DFT results

Calculations on N on O's site next to interstitial Na in alpha-quartz SiO2 (P3221) with r²SCAN yield a binding energy (positive if they attract) (N_O(0) + Na_i(+1) → N_O–Na_i(+1)) of 0.19 eV and a binding energy (positive if they attract) (N_O(-1) + Na_i(+1) → N_O–Na_i(0)) of 1.36 eV.